Computed values

r2SCAN+rVV10 predicts that α-quartz SiO2(0001) with 9.7 geminal silanols per nm², after replacing 6.3 OH per nm² by F (1.44 nm² cell) (remark: from a provisional projection) has a mean ICOHP of the intact back bonds to O before the modification (surface Si bonded to 1 F of the added atoms) of -8.92 eV and a mean ICOHP of the intact back bonds to O after the modification (surface Si bonded to 1 F of the added atoms) of -9.06 eV.
r2SCAN meta-GGA gives an O atom (bonded to 1 In and 2 Ga; 3.82 Å from the defect) at interstitial H (charge +1; as a hydroxyl; nearest metals Ga at 2.3 Å, Zn at 2.5 Å, In at 2.6 Å, Ga at 2.8 Å and Zn at 3.4 Å) in reduced-density amorphous InGaZnO₄ (ρ = 5.24 g cm⁻³) (remark: such values missed their lab check; a learned potential made the glass; includes a lasting rearrangement of the glass) a quadrupole coupling C_Q of ¹⁷O of 5.67 MHz and a field-gradient asymmetry η of 0.75.
RPBE ΔSCF on r2SCAN+rVV10 geometries predicts that a surface Ru atom (bonded to 3 H and 9 Ru, and to N of the adsorbate; 0.1 Å above the adsorbate-free surface's top heavy atom) beside intact adsorbed BuNH2 on Ru(0001), with a full layer of H in fcc hollows (coverage 0.99 per nm²) (remark: its lab check passed, but had no case like this) has a core-level Ru 3d5/2 binding energy (from the Fermi level, calibrated to one measured line) of 279.96 eV and a core-level Ru 3d5/2 binding-energy shift (relative to the substrate's own line) of -0.04 eV.
r2SCAN+rVV10 predicts that the etch step (*Si)3SiH + H2O(g) + NH3(g) → (*Si)3Si(OH) + H2(g) + NH3(g) (H2O replacing H, with NH3 as the proton's relay) on Si(111) with every top Si atom bearing a single H (cell area 1.15 nm²) (remark: the saddle covers only part of the step) has a lower bound on the transition state's imaginary frequency of 361 cm-1.
rev-vdW-DF2 predicts that the reaction MoHCp(CO)3(g) + 5/2 N2H4(g) → Mo(s) + 5 HCN(g) + 3 CO(g) + 11/2 H2(g) (remark: this method missed its lab check, putting depositions too far uphill) has an electronic reaction energy of 8.19 eV, a reaction free energy with each gas at 1 bar (200 °C) of -0.17 eV, a reaction free energy with each gas at 1 bar (300 °C) of -1.58 eV and a reaction free energy with each gas at 1 bar (400 °C) of -2.99 eV.
HISS predicts that an interstitial Ti atom in baddeleyite-type hafnium dioxide (spin-polarized, total moment 1 μB at charge state +1 and 0 μB at charge state 0) (remark: the spin is unsure) has a mass-weighted displacement ΔQ between the charge states (+1/0) of 2.90 amu^½ Å and a largest displacement of an atom between the charge states (+1/0) of 0.19 Å.
harmonic transition-state theory on r2SCAN+rVV10//rev-vdW-DF2 gives the reaction CH2CH* → C2H2* + H* on Si-terminated NbSi2(10-12) (remark: the same calculation in rev-vdW-DF2 missed its lab check on barriers; the barrier may be far too high, as the path may not begin at the reactant's lowest pose) a log10 of the forward rate constant in s⁻¹ (200 °C) of 5.6, a log10 of the forward rate constant in s⁻¹ (300 °C) of 6.8, a log10 of the forward rate constant in s⁻¹ (400 °C) of 7.7 and a log10 of the backward rate constant in s⁻¹ (300 °C, per site at unit coverages) of 4.9.
HSE06 hybrid DFT predicts that oxygen vacancy with incorporated nitrogen near the interface of amorphous SiO₂ on amorphous InGaZnO₄, model 2 (within non-crystalline InGaZnO₄, 1.2 Å from interface no. 1) (remark: one site in one model; the defect moves or rebonds away from this site; a nearby site is lower; a lower structure may be missing; not checked against measurements) has a passivation reaction energy (negative if exothermic) exchanging atoms with N2 molecules (Fermi level at mid-gap of amorphous InGaZnO4) of 3.04 eV and a passivation reaction energy (negative if exothermic) from NH3, releasing 3/2 H2 (Fermi level at mid-gap of amorphous InGaZnO4) of 4.16 eV.